rMS-RPBEl run on Sr2PdPtSn6 (Amm2) finished: formation energy from the elements = -0.65 eV atom⁻¹
HSE run on MgZrIrRh (F-43m) finished: formation energy from the elements = -0.98 eV atom⁻¹
GAM run on BaSr5SPo3Te2 (Cm) finished: formation energy from the elements = -1.32 eV atom⁻¹
BLYP run on Ti6Ga2O (Fm-3m) (remark: doubtful: it includes the strain energy of another functional's geometry) finished: formation energy from the elements = -0.81 eV atom⁻¹
HSE run on Ag2HgSnS2TeSe (P1) finished: formation energy from the elements = -0.30 eV atom⁻¹
MACE-MPA-0 (machine-learned potential) run on CaLaPdCu (F-43m) finished: formation energy from the elements = -0.44 eV atom⁻¹
r2SCAN+rVV10 run on ordered MoS0.5Te1.5 (P-3m1) finished: formation energy from the elements = -0.44 eV atom⁻¹
PET-OMat-S (machine-learned potential) run on Ga3AlP2As2 (R3m) finished: formation energy from the elements = -0.41 eV atom⁻¹